Ta2VWC2 in P3m1 / PBEsol / calculated density 13.68 g/cc / mean NN distance 2.111 Å / unit cell dimension a 3.035 Å / lattice constant c 9.442 Å / mean bond length between the W site and its 3 nearest neighbours 2.118 Å
BaAlSiH in Cm / r²SCAN / calculated E_g 0.89 eV
GaBAs2 in P-4m2, -1% (001) biaxial strain / PBEsol / wavenumber of the lowest-lying optical phonon at the Brillouin zone centre (negative if imaginary) 103.5 cm-1 / mean phonon thermal conductivity κ_ph at a temperature of 300 K 51.36 W/m-K / lattice thermal conductivity perpendicular to the c axis at 300 K 56.52 W/m-K / lattice contribution to the c-axis thermal conductivity at 300 K 41.04 W/m-K / orientation-averaged phonon thermal conductivity at 300 K for isotopically pure material 53.85 W/m-K
body-centered tetragonal In, +1.5% equibiaxial strain in (001), other strain components zero / PBEsol / phonon-limited basal-plane resistivity at 300 K 9.373 μΩ·cm / phonon-limited resistivity along the c axis at 300 K 9.753 μΩ·cm / electron-phonon coupling strength λ 1.081 / electronic mean free path ℓ at 300 K 7.962 nm [expt.: unstrained In (I4/mmm): resistivity 8.33 μΩ cm (in the basal plane, 298 K); unstrained In (fct, I4/mmm): electron–phonon coupling constant 0.834 (tunnelling spectroscopy); unstrained In (tetragonal, I4/mmm): resistivity 8 μΩ cm (single crystal, along c, 298 K)]
AlB2-type HfB2 in P6/mmm / PBEsol / unit cell dimension a 3.125 Å / lattice constant c 3.451 Å / calculated density 11.38 g/cc / mean NN distance 2.035 Å / mean bond length at the Hf site for 12-fold coordination 2.497 Å [expt.: a = 3.141 Å (hexagonal), density 11.2 g/cm³ (hexagonal, theoretical density)]
Zr2RuB in P6_3/mmc / PBEsol / elastic constant C33 286.3 GPa / elastic constant C44 77.09 GPa / Poisson's ratio (Voigt–Reuss–Hill average) 0.371 / longitudinal sound speed in the polycrystalline material 5.385 km s⁻¹ / transverse acoustic velocity v_T in polycrystalline form 2.437 km s⁻¹ / Debye temperature from elastic wave velocities 324.9 K
In3As2Sb in I-4m2 / LDA / cell volume per atom 29.1 Å^3/atom
α-BeSO4, -2.4% (001) biaxial strain / PBEsol / Hill shear modulus 34.94 GPa / E_Hill 79.13 GPa / elastic constant C11 83.20 GPa / elastic constant C12 -18.61 GPa / elastic constant C13 30.04 GPa